Calculated properties

Formula  Symmetry  System  Theory  Remark  Result
intermetallic ZrTa5Ru6  P2/m, no. 10  -  rMS-RPBEl  -  average DOS within approximately ±0.4 eV of the Fermi level 0.671 states/eV per atom
Hf4SSe3Te4  Pm, no. 6  substitutional Sc impurity at the Hf site (site 3 of 4), sublattice concentration 1/8  HSE06+D3(BJ)  doubtful: it includes the strain energy of another functional's geometry  substitution energy E_sub -0.4 eV
NbPdCu4  F-43m  Mo substituting for Nb, 1 in 4  MACE-MPA-0 (machine-learned potential)  -  substitution energy E_sub 1.3 eV
sodium cadmium indium sulfide (NaCd2InS4)  I-42m, no. 121  (100) surface, 6.0 Å thick  DFT-HSE06  -  EA 3.8 eV
calcium tin sulfide (CaSn3S4)  Cmmm, no. 65  substitutional P impurity at the S site (next to 2 Ca and 4 Sn), sublattice concentration 1/16  DFT-r2SCAN  doubtful: the cells may differ in a second way, such as a distortion that only some of them made, so their differences needn't come from the stated change  substitution energy E_sub 1.4 eV
HfTiSe2Te2  P3m1, no. 156  substitutional Sb impurity at the Te site (site 1 of 4), sublattice concentration 1/12  HSE06+D3(BJ)  -  substitution energy E_sub 1.4 eV
L12 Ag3In  -  -  r2SCAN+D3(BJ)-ATM  doubtful  average DOS within approximately ±0.4 eV of the Fermi level 0.305 states/eV per atom
intermetallic Ba2In3Ga4Sn  P-4m2, no. 115  neutral Ga interstitial, 30-atom supercell  DFT-r2SCAN  -  average DOS within approximately ±0.4 eV of the Fermi level 0.296 states/eV per atom
Ge4C  C2/m, no. 12  -  PET-OMat-S (machine-learned potential)  without LO-TO splitting  maximum zone-center phonon frequency (no LO-TO splitting) 621 cm^-1
cobalt nickel boride (CoNiB)  Fdd2, no. 43  -  PET-OMat-S (machine-learned potential)  -  heat of formation -0.2 eV per atom
intermetallic MgLaCu2Al  I-4m2, no. 119  substitutional Ba impurity at the La site, sublattice concentration 1/5  r2SCAN+rVV10  -  average DOS within approximately ±0.4 eV of the Fermi level 0.691 states/eV per atom
breyite (monocalcium silicate)  -  substitutional Ag impurity at the Ca site (site 1 of 3), sublattice concentration 1/6  AK13  -  net spin magnetization integrated over the cell 1 μ_B; maximum local spin moment 0.490 μ_B